DFT-PBEsol predicts that Ag3TlGa2Se6 (I-4, No. 82) has an atomic volume of 25.6 A^3/atom.
MACE-MPA-0 (machine-learned potential) gives ScAgSi (P-62m, No. 189) an atomic volume of 18.0 A^3/atom.